Simulation summary

pristine (100) surface of TiN, H2 adsorbed on a full inhibitor layer of benzenethiol (bound by PhSH → C6H5S* + ½ H2; 2.8 per nm²), 1.78 nm² of surface per supercell
functional: optB88-vdW//r2SCAN+rVV10
remark: r2SCAN+rVV10 missed its lab check on layers' densities and losses
molecular adsorption energy (negative if bound): -0.16 eV

clean W(110), bis(ethylbenzene)molybdenum adsorbed on a full inhibitor layer of butanethiol (bound by BuSH → C4H9S* + ½ H2; 6.1 per nm²), 1.48 nm² of surface per supercell
functional: optB88-vdW//r2SCAN+rVV10
remark: not checked against measurements; a structure isn't fully relaxed
molecular adsorption energy (negative if bound): -0.77 eV

a-HfO2 (6.7 OH/nm²), tris(methylcyclopentadienyl)yttrium adsorbed on a full inhibitor layer of aniline (bound by aniline + OH* → C6H6N* + H2O; 4.2 per nm²), 1.19 nm² of surface per supercell
functional: HSE06-D3(BJ)//r2SCAN+rVV10
remark: not checked against measurements; one patch of a glass that a learned potential made
molecular adsorption energy (negative if bound): -0.91 eV